Simulation summary

At the r2SCAN meta-GGA level, substitutional La on the Mo site in CMo₂ (#60) (remark: not checked against measurements) shows a heat of solution of lanthanum (references: bulk La and bulk Mo) of 3.20 eV.

According to HSE06 hybrid DFT, an O vacancy with added NH near the interface of SiO2 on the polar faces of 4H-SiC (0.9 Å into the amorphous SiO₂ from interface 1, the Si face (0001) of 4H-SiC against SiO₂) (remark: one site in one model; not checked against measurements) has a passivation reaction energy (negative if exothermic) exchanging atoms with N2 molecules and H2 molecules (Fermi level at mid-gap of 4H-SiC) of -2.61 eV and a passivation reaction energy (negative if exothermic) from NH3, releasing H2 (Fermi level at mid-gap of 4H-SiC) of -1.50 eV.

At the ωB97M-V/C-PCM//B3LYP-D4 level, the aqueous cleavage of the Ge-Ge bond of Ge(GeH3)(OH)2-GeH3 (a cluster model of germanium) by water (no further explicit waters, etchant at 1 mol/L, direct path with no adduct) (remark: this method missed its lab check; ωB97M-V's barriers for Ge and SiGe are far above those from measured etch rates) shows a ΔG‡(25 °C, largest rise from reactants or any earlier minimum) of 166.4 kJ mol⁻¹ and a log10 of the per-bond transition state theory rate in s⁻¹ at 25 °C in pure H2O of -16.4.

According to r2SCAN meta-GGA, bismuth at the Σ7 (321)[1̄11] symmetric tilt grain boundary in fcc copper (solute concentration at the boundary of 1 atom/0.96 nm²) (remark: not checked against measurements) has an energy change on moving the solute from a substitutional site in bulk Cu to its most stable site on either fracture surface of -3.26 eV.

According to LAK on r²SCAN geometries, a Zn atom (bonded to 4 O; 3.79 Å from the defect) at an O vacancy (charge +2; the missing O was bonded to 1 In and 3 Zn; nearest metals Zn at 2.2 Å, In at 2.3 Å, Zn at 2.3 Å, Zn at 2.9 Å and Zn at 3.7 Å) in amorphous In-Ga-Zn oxide (In:Ga:Zn = 5:1:6) (remark: such values missed their lab check; a learned potential made the glass; includes a lasting rearrangement of the glass) has a C_Q(⁶⁷Zn) of 17.5 MHz.

At the DFT (PBEsol) level, the band of the rock of CH2 bonded to C and Zn (mixed with the rock of CH3 bonded to C; one mode per cell) at the reacting site after the step ZnEt2 → ZnEt* + Et* on O/Ru(0001) at θ = 1/4 ML, hcp hollow sites, (2×2) (cell area 1.0 nm²) (remark: not checked against measurements; the product may have lower forms) shows an IR band intensity per simulation cell (electric field along the surface normal) of 0.2 km/mol.

According to binary-encounter-Bethe (BEB) theory on Hartree-Fock orbitals with an ωB97M-V threshold, gaseous SiCl3(NH3) (name: amminetrichlorosilicon) (remark: this method missed its lab check) has a σ_max (total electron-impact ionization) of 15.4 Å².

At the ωB97M-V/SMD//B3LYP-D4 level, the aqueous cleavage of the Si-O bond of Si(OH)2-O in the ring Si(OH)2O(SiH2O)2 (a cluster model of strained SiO2) by two HF (1 M pre-complexed etchant, +3 explicit H2O, associative route, alternative to the lowest route found) (remark: this method missed its lab check) shows a ΔG‡(25 °C, largest rise from reactants or any earlier minimum) of 59.2 kJ mol⁻¹.

According to r2SCAN meta-GGA, an In atom (with a share of the trapped electrons; neighbours O at 2.09, 2.20, 2.20 and 2.46 Å; nearest metal In at 3.13 Å; 1.71 Å from the defect) at an O vacancy (charge 0; the missing O was bonded to 3 In and 1 Zn; nearest metals In at 1.7 Å, In at 2.2 Å, Zn at 2.3 Å, In at 2.7 Å and Zn at 3.4 Å) in amorphous In-Zn oxide (In:Zn = 2:1) (remark: not checked against measurements; a learned potential made the glass; it may ionize in a larger cell; with the core hole its sign may differ) has an initial-state ΔBE(In 1s) vs. the In mean in the defect-free film of 0.11 eV and an initial-state contribution to the In 1s binding energy shift, referenced to the same atom with no defect present of 0.17 eV.

At the ωB97X-D3(BJ) level, the gas-phase reaction SiF₄ + H₂O₂ → SiF₃OOH + HF shows a bond length r(Si–F) (reactant 1, reacting bond) of 1.57 Å, a Si–F Mayer bond order in the first reactant (reacting bond) of 1.20, a net charge on the Si atom in reactant 1 by Hirshfeld partitioning of 0.69 e, a R_H–O (reacting bond in reactant 2) of 0.97 Å and a Mayer's bond order for the reacting hydrogen-oxygen bond in the second-listed reactant of 0.98.

According to r2SCAN meta-GGA, an excess chlorine atom in a-Ti₄₂C₁₇N₄₁ (in one cell, at the most stable site, with nearby atoms Ti 2.38, Ti 2.42, N 2.64, Ti 2.98 Å away) (remark: a learned potential made the glass) has a lowest of the three local vibrational mode (LVM) frequencies of Cl in the frozen host of 165 cm^-1, a median of the three chlorine vibration frequencies in the frozen-host approximation of 227 cm^-1 and a highest of the three local vibrational mode (LVM) frequencies of Cl in the frozen host of 315 cm^-1.

According to LAK on r²SCAN geometries, an In atom (bonded to 4 O; to 5 O without the defect; 2.86 Å from the defect) at an O vacancy holding two H (charge 0; as two H on metals; the missing O was bonded to 2 In and 1 Ga; nearest metals Ga at 1.9 Å, Ga at 2.7 Å, In at 2.9 Å, Ga at 3.2 Å and In at 3.3 Å) in amorphous In-Ga oxide (In:Ga = 1:2) (remark: such values missed their lab check, which had only other elements; a learned potential made the glass) has an indium-115 quadrupolar coupling C_Q of -178 MHz.

According to r2SCAN meta-GGA, the 15 O atoms (those within 4 Å of the defect) at an O vacancy with one H 2.6 Å away (charge -1; as H on metal; the missing O was bonded to 4 In; the metals nearest to the vacant site are In at 1.8 Å, In at 2.1 Å, In at 2.3 Å, In at 3.0 Å and In at 3.9 Å) in In₂O₃ (amorphous) (remark: not checked against measurements; a learned potential made the glass; it may ionize in a larger cell; metals trap two of the electrons, and in HSE06 such forms are almost never as stable as charge +1; without the cell's charged background, about 0.2 eV higher per unit of positive charge) has a mean initial-state chemical shift in O 1s binding energy with respect to the same sites in the defect-free host of -0.03 eV.

According to r2SCAN meta-GGA, a Zn atom (bonded to 4 O; 2.53 Å from the defect) at interstitial H (charge -1; as a hydroxyl; nearest metals Ga at 2.5 Å, Zn at 2.5 Å, Zn at 2.5 Å, Zn at 2.6 Å and Ga at 2.7 Å) in a-Ga-Zn-O (cation ratio Ga:Zn = 2:1) (remark: not checked against measurements; a learned potential made the glass; metals trap two of the electrons; includes a lasting rearrangement of the glass; without the cell's charged background, about 0.2 eV higher per unit of positive charge; with the core hole its sign may differ) has an initial-state ΔBE(Zn 1s) vs. the Zn mean in the defect-free film of -0.15 eV and an initial-state contribution to the Zn 1s binding energy shift, referenced to the same atom with no defect present of 0.07 eV.

According to r2SCAN meta-GGA, a Ga atom (bonded to 4 O; to 5 O without the defect; 1.89 Å from the defect) at an O vacancy (charge +2; the missing O was bonded to 1 In, 1 Ga and 1 Zn; nearest metals Ga at 1.9 Å, Zn at 2.0 Å, In at 2.6 Å, Ga at 3.3 Å and Ga at 3.3 Å) in amorphous oxide with a metal composition of In:Ga:Zn = 2:1:2 (remark: such values missed their lab check; a learned potential made the glass; includes a lasting rearrangement of the glass) has a ⁷¹Ga C_Q of 20.8 MHz and an EFG asymmetry parameter η of 0.59.

According to binary-encounter-Bethe (BEB) theory on G0W0 levels//ωB97X-D3(BJ), gaseous SOBr2 (name: thionyl bromide) (remark: not checked against measurements) has a Maxwellian-averaged ionization rate coefficient at an electron temperature of 2 eV of 3.1e-16 m³/s, a Maxwellian-averaged ionization rate coefficient at an electron temperature of 3 eV of 2.8e-15 m³/s, a Maxwellian-averaged ionization rate coefficient at an electron temperature of 5 eV of 1.8e-14 m³/s and a Maxwellian-averaged ionization rate coefficient at an electron temperature of 10 eV of 9.4e-14 m³/s.

According to transition-state theory with Eckart tunneling on PW6B95-D3(BJ)//ωB97X-D3(BJ), the gas-phase protolysis Ga(C2H5)(NH2)2 + NH3 → Ga(NH2)3 + C2H6 (remark: the same calculation in ωB97M-V missed its lab check on rates) has a log10 of the bimolecular rate constant in cm³/(molecule·s) at 100 °C (high-pressure limit) of -28.6, a log10 of the bimolecular rate constant in cm³/(molecule·s) at 200 °C (high-pressure limit) of -25.6, a log10 of the bimolecular rate constant in cm³/(molecule·s) at 300 °C (high-pressure limit) of -23.6 and a log10 of the bimolecular rate constant in cm³/(molecule·s) at 400 °C (high-pressure limit) of -22.1.

At the r²SCAN ΔSCF level, the complex formed by substitutional F on the O site and substitutional Sc on the Zr site in monoclinic O₂Zr (#14) (charge 0, on the O site with 3 Zr at 2.05 to 2.16 Å, atom: Sc with 6 O at 2.06 to 2.32 Å and 1 F at 2.18 Å, part of the defect) (remark: such values missed their lab check, which had only other elements) shows a Sc 2p core-level binding energy shift relative to substitutional Sc on the Zr site in charge state -1 of 0.46 eV, a Sc 2p BE shift due to initial-state effects, relative to the Sc-on-Zr defect at q = -1 of 0.43 eV and a final-state relaxation contribution to the Sc 2p BE shift (reference: Sc on the Zr sublattice at charge -1) of 0.03 eV.

At the HSE06 on r²SCAN geometries level, a Ga atom (neighbours O at 1.86, 1.91 and 1.96 Å; H at 2.02 Å; nearest metal Zn at 2.75 Å; 1.68 Å from the defect) with the most spin in its sphere at an O vacancy holding one H (charge 0; as H on metal; the missing O was bonded to 2 Ga and 2 Zn; nearest metals Ga at 1.7 Å, Ga at 1.9 Å, Zn at 2.2 Å, Zn at 2.4 Å and Zn at 3.5 Å) in a-Ga-Zn-O (cation ratio Ga:Zn = 1:1) (remark: not checked against measurements; a learned potential made the glass; this method's Ga and In couplings were 30 to 70% too small in two measured radicals; the isotropic part lacks core polarization; this form is never the stable one in HSE06) shows an isotropic average Tr(A)/3 of the ⁶⁹Ga hyperfine tensor of 2236 MHz, a gallium-69 principal hyperfine value of least magnitude of 2168 MHz, an intermediate-magnitude principal value of the ⁶⁹Ga hyperfine tensor of 2173 MHz and a largest-magnitude principal value of the ⁶⁹Ga hyperfine tensor of 2367 MHz.

According to DD-RSH-CAM, Pt on Y's site in rhombohedral YOF (R-3m) has a nearest-neighbor Pt-O distance (charge state +3) of 1.78 Å, an off-center displacement of Pt (charge state +3) of 0.29 Å, a nearest-neighbor Pt-O distance (charge state +2) of 1.86 Å, an off-center displacement of Pt (charge state +2) of 0.31 Å, a nearest-neighbor Pt-O distance (charge state +1) of 1.94 Å and an off-center displacement of Pt (charge state +1) of 0.33 Å.

According to PW6B95-D3(BJ)//ωB97X-D3(BJ), the gas-phase silylation Ir(hfac)(CO)2 + SiH4 → Ir(SiH3)(CO)2 + Hhfac (Hhfac: hexafluoroacetylacetone (enol), hfac: hexafluoroacetylacetonate) (remark: not checked against measurements) has an enthalpy of the singlet transition state for step 2 of 2 relative to the separated reactants at 298 K of 80.1 kJ mol⁻¹.

According to r2SCAN meta-GGA, an O atom (bonded to 3 Ga; 3.18 Å from the defect) at an O vacancy (charge +2; the missing O was bonded to 3 Ga; nearest metals Ga at 2.1 Å, Ga at 2.5 Å, Ga at 2.8 Å, Ga at 3.1 Å and Ga at 3.2 Å) in a-In-Ga-O (cation ratio In:Ga = 1:5) (remark: such values missed their lab check; a learned potential made the glass) has a ¹⁷O QCC (C_Q) of 5.30 MHz and an EFG asymmetry parameter η of 0.46.

At the DFT (PBEsol) level, interstitial Si in rhombohedral AlLaO₃ (in the lowest-energy configuration along its migration path) (remark: rough, as the host's stress is far from linear; depends on the cell's size; a rival form or path lies close; not checked against measurements) shows a lowest eigenvalue of the elastic dipole tensor in charge state 0 (positive for lattice expansion) of 19.1 eV, an intermediate principal elastic dipole component, charge 0 (sign convention: positive = expansive) of 26.3 eV and a maximum eigenvalue of the elastic dipole tensor Pij for q = 0 (positive = expansive) of 33.9 eV.

According to HSE06-D3//r²SCAN+rVV10, CH₄ on (2×2)-reconstructed InP(100) with one H per surface P dimer (molecular adsorbate, areal density 0.72 nm⁻²) (remark: not checked against measurements) has an adsorbate binding energy Eb (more negative = stronger binding) of -0.24 eV.